DFT results

rev-vdW-DF2 run on N atom adsorbed on Rh(111) at a Cl precoverage of 7.0 nm⁻², in-plane cell area 1.01 nm² finished: shortest bond from adsorbate N to surface Rh = 1.86 Å